Calculated properties

At the RPBE level, MgCdS2 (R3m, rhombohedral) ((0001) plane strained biaxially by +2%, remaining dimensions unchanged) shows a hole effective mass (harmonic mean over directions) of 0.502 m0, a strain energy Es of 6.984 meV per atom and an average in-plane stress (tensile positive) of 2.115 GPa.